When Mg2RuH6 (Fm-3m) is calculated with r2SCAN+rVV10, the net spin moment is 0.00 Bohr magnetons per atom.
When Tl2AlTeI3 (P21/c) is calculated with r2SCAN+rVV10, the net spin moment is 0.00 Bohr magnetons per atom.
We ran r2SCAN meta-GGA on Rh4P3Te5 (Pm, no. 6) and found that its net spin moment is 0.00 Bohr magnetons per atom.
When Tm3Ni2In4 (P-6, no. 174) is calculated with r2SCAN meta-GGA (remark: 4f moments left out), the net spin moment is 0.00 Bohr magnetons per atom.
We ran r2SCAN meta-GGA on FeRuP (Pnma, no. 62) and found that its net spin moment is 0.00 Bohr magnetons per atom.
We ran r2SCAN meta-GGA on α-dimagnesium diphosphate and found that its net spin moment is 0.00 Bohr magnetons per atom.
We ran r2SCAN meta-GGA on Pb2O(SO4) (C2/m) and found that its net spin moment is 0.00 Bohr magnetons per atom.
When Th3Co3Sb4 (I-43d, no. 220) is calculated with r2SCAN+rVV10, the net spin moment is 0.30 Bohr magnetons per atom.
When ThCoSi3 (I4mm, no. 107) is calculated with r2SCAN meta-GGA, the net spin moment is 0.00 Bohr magnetons per atom.
When Ba2Pd2In (Immm, no. 71) is calculated with r2SCAN meta-GGA (remark: the magnetic order is undecided), the net spin moment is 0.07 Bohr magnetons per atom.
When BaLu9 (P-6m2, no. 187) is calculated with DFT (PBE), the net spin moment is 0.03 Bohr magnetons per atom.
When MoSi2-type Hf2Cu (I4/mmm, no. 139) is calculated with r2SCAN+rVV10, the net spin moment is 0.00 Bohr magnetons per atom.